Computed values

r2SCAN meta-GGA run on amorphous InGaZnO4, O atom (bonded to 1 In and 2 Ga; to 2 In and 2 Ga without the defect; 2.34 Å from the defect) at interstitial H (charge -1; as a hydroxyl; nearest metals Zn at 2.2 Å, Zn at 2.3 Å, Ga at 2.4 Å, In at 2.7 Å and In at 3.0 Å) (remark: such values missed their lab check; a learned potential made the glass; it may ionize in a larger cell; metals trap two of the electrons, and in HSE06 such forms are almost never as stable as charge +1; includes a lasting rearrangement of the glass; the sign means little, as η is near 1) finished: C_Q (e²qQ/h) of ¹⁷O = 4.06 MHz, EFG asymmetry parameter η = 0.91